Task: estimate the PBE+D3(BJ) result for MgZnO2 (Cm) (Cm order with 50% unlike pairs) (remark: doubtful: it includes the strain energy of another functional's geometry).
Answer: relative energy vs. the Cm ordering with 56% heteroatomic pairs 0.415 meV atom⁻¹

Q: What does PBE+D3 give for monoclinic AlGaN2 (Cm) (Cm order with 44% unlike pairs) (remark: doubtful: it includes the strain energy of another functional's geometry)?
A: The relative energy vs. the Cm ordering with 56% heteroatomic pairs is 2.045 meV atom⁻¹.